DFT results

| crystal | space group | system | method | remark | result |
|---|---|---|---|---|---|
| NbRh2Pt | P4/mmm, #123 | Ti(Nb), 1-in-8 replacement | GGA-PBEsol | - | energy of substitution -0.78 eV |
| BaIr2RhGa4 | R-3m | Ni substituting for Ir, 1 in 8 | GGA-PBEsol | - | energy of substitution 0.24 eV |
| As14Au2Te19 | P1, #1 | closely spaced impurity pair | optB88-vdW | - | computed HOMO-LUMO energy gap ΔEHL 0.000 eV |
| RuN2 | Pnnm | Cl substituting for N, 1 in 16 | GGA-PBEsol | - | N(E) within ~0.4 eV of EF 0.414 states/eV per atom |
| Y3ZnGa2 | P4/mmm, #123 | (1 1 0) surface, 5.0-Å-thick slab | HSE | doubtful: it includes the strain energy of another functional's geometry | surface energy 1.13 J m-2 |
| Cs4Mg2SnSi | Amm2, #38 | - | GGA-PBEsol | - | enthalpy of formation -0.07 eV per atom |
| AgHg2AlTe4 | I-42m, #121 | - | GAM | - | polycrystalline shear modulus in the Voigt-Reuss-Hill approximation 12.84 GPa; Young's modulus E in the Hill approximation 33.57 GPa; c11 40.57 GPa; c12 22.90 GPa; c13 23.88 GPa |
| AgGaP2Se5S | P1, #1 | - | MACE-MPA-0+D3(BJ) (machine-learned potential) | - | volume per atom 22.9 Å³/atom |
| spinel Ni2GeO4 | - | Rh(Ge), 1-in-4 replacement | GGA-PBEsol | doubtful | net spin magnetization integrated over the cell 11 Bohr magnetons; largest local spin magnetic moment μ_spin 1.440 Bohr magnetons |
| VMoMnFeAl | R3m, #160 | - | HSE | doubtful: it includes the strain energy of another functional's geometry | enthalpy of formation 0.35 eV per atom |
| In2GaAlP4 | I-42m | Hg substituting for Al, 1 in 4 | r²SCAN | - | unit-cell edge length a 5.672 Å; c-axis lattice parameter 11.52 Å; mean distance between the dopant and its 4 nearest neighbours 2.536 Å; ΔV_atom/V_atom 1.222 % |
| Ti2CuAl3 | P6_3/mmc, #194 | (10-10) surface, 8.9-Å-thick slab | PBEsol+DMFT | - | maximum PM-phase persistent d-shell moment 0.513 Bohr magnetons; maximum short-time (τ = 0) d-shell moment 1.728 Bohr magnetons; ratio of the quasiparticle effective mass to the band mass 1.384 |
| HfZr4C4N | I4/mmm | - | MACE-MPA-0 (machine-learned potential) | without LO-TO splitting | highest optical phonon frequency at Γ 574 cm^-1 |
| Cu2HgGeSSe3 | Cm, #8 | Zn(Cu), 1-in-8 replacement | r²SCAN | - | energy of substitution -0.15 eV |
| Cs2NbSeCl5 | I4mm | (100) surface, 3.6 Å film | GAM | - | valence band maximum below the vacuum level 6.13 eV |
| Hf2MoRu | P4/mmm | neutral B interstitial, 32-atom cell | N12 | - | N(E) within ~0.4 eV of EF 0.786 states/eV per atom |
| Cu2ZnBr4 | P-42m, #111 | Cd(Cu), 1-in-8 replacement | GGA-PBEsol | - | net spin magnetization integrated over the cell 0.924 Bohr magnetons; largest local spin magnetic moment μ_spin 0.234 Bohr magnetons |
| wolframite-type MgMoO4 | P2/c | Si substituting for O (next to 1 Mg and 2 Mo), 1 in 16 | mBJ | - | net spin magnetization integrated over the cell 0.000 Bohr magnetons; largest local spin magnetic moment μ_spin 0.884 Bohr magnetons |
| MgVO3 | Cmcm, #63 | - | DFT-LDA | doubtful: it includes the strain energy of another functional's geometry | enthalpy of formation -2.69 eV per atom |
| InBi3Te4 | I4/mmm, #139 | (1 0 0) surface, 9.6-Å-thick slab | SevenNet-l3i5 (machine-learned potential) | - | surface energy 0.13 J m-2 |
| NiAuIn2 | P-3m1 | - | PET-OMat-S (machine-learned potential) | - | enthalpy of formation -0.18 eV per atom |
| RuO2 | Pa-3, #205 | Si(Ru), 1-in-8 replacement | HSE | - | N(E) within ~0.4 eV of EF 0.318 states/eV per atom |
| GdNi4As2 | P42/mnm | (100) surface, 10.8 Å film | GGA-PBEsol | - | electron work function 4.62 eV |
| Y3Cu2Zn4 | C2/m, #12 | (0 0 1) surface, 15.1-Å-thick slab | HSE12s | doubtful: it includes the strain energy of another functional's geometry | surface energy 1.00 J m-2 |